Calculations on a N-for-O substitution in beta-gallia (C2/m) (charge 0, spin 1/2, on the O site with 3 Ga at a mean 1.87 Å, about Cs symmetry, nucleus: Ga with 6 O at 1.94 to 2.09 Å, 3.47 Å from the atom with the most spin) with DFT-HSE06 (remark: the isotropic part lacks core polarization) yield an isotropic ⁶⁹Ga hyperfine coupling a of -4.82 MHz and an axial ⁶⁹Ga hyperfine coupling b (A∥ = a + 2b) of 0.37 MHz.
With r2SCAN on HSE06 geometries, we obtain for a vacancy of Ga next to interstitial F in wurtzite GaN (P63mc) (charge -1, spin 1/2, about C1 symmetry, nucleus: Ga with 4 N at 1.94 to 1.95 Å, 4.69 Å from the atom with the most spin) (remark: rough, as it's sensitive to the k-mesh; the isotropic part lacks core polarization; in a test radical the isotropic part was over 25% off the all-electron value) an isotropic ⁶⁹Ga hyperfine coupling a of 10.6 MHz and an axial ⁶⁹Ga hyperfine coupling b (A∥ = a + 2b) of 2.18 MHz.
Calculations on the Ga vacancy in ZB gallium monoarsenide (charge -1, spin 1, about C3v symmetry, nucleus: Ga with 4 As at 2.45 to 2.46 Å, 4.86 Å from the atom with the most spin, mean of 3 alike) with DFT-HSE06 (remark: probably depends on the cell's size; the isotropic part lacks core polarization) yield an isotropic ⁶⁹Ga hyperfine coupling a of -6.64 MHz and an axial ⁶⁹Ga hyperfine coupling b (A∥ = a + 2b) of -0.14 MHz.
With DFT-HSE06, we obtain for the Ga vacancy adjacent to an interstitial H atom in monoclinic indium gallium zinc oxide (P2/m) (Ga and Zn ordered in rows, charge -1, spin 1/2, about C1 symmetry, nucleus: Ga with 5 O at 1.86 to 2.18 Å, 1.89 Å from the atom with the most spin) (remark: this charge is never the stable one; the isotropic part lacks core polarization) an isotropic ⁶⁹Ga hyperfine coupling a of -90.4 MHz and an axial ⁶⁹Ga hyperfine coupling b (A∥ = a + 2b) of -0.89 MHz.